Simulation summary

formula	space group	system	method	remark	result
GaAl2As3	I-4m2	+2% uniaxial strain along [001], other dimensions held	DFT (PBEsol)	without LO-TO splitting	highest Γ-point phonon frequency 378 1/cm
Sc2GaAlN4	Pmm2, No. 25	-	mBJ	-	calculated smallest valence-to-conduction band gap at the same k-point 2.848 eV
CsRbClI	R3m, No. 160	-	DFT (PBE)	-	bulk modulus B0 10 GPa
LaSb2	Cmcm	-1% biaxial strain in the (001) plane	DFT (PBEsol)	-	lattice parameter a 4.427 angstrom; lattice constant b 17.04 angstrom; c-axis lattice parameter 4.466 angstrom; ρ_calc 7.540 g/cm³; mean nearest-neighbour distance 3.158 angstrom; shortest bond length from La to its first coordination sphere 3.218 angstrom
BiSb3Se3Te3	-	two-dimensional structure, biaxial in-plane strain ε = +2.4%	HSE06@PBE	doubtful	ionization potential 5.29 eV
Nb2MoVO8	Pm	+1% uniaxial strain along [100]	MACE-MPA-0 (machine-learned potential)	doubtful: it relaxed to a cell whose proportions differ from the given one's by over 8%	strain energy Es 0.340 meV atom⁻¹; longitudinal stress in uniaxial tension (+) or compression (−) 0.886 GPa
VFeSb	F-43m	-	DFT (PBEsol)	-	formation enthalpy -0.27 eV atom⁻¹
PbSi9	C2, No. 5	-	PW91	doubtful: it includes the strain energy of another functional's geometry	formation enthalpy 0.41 eV atom⁻¹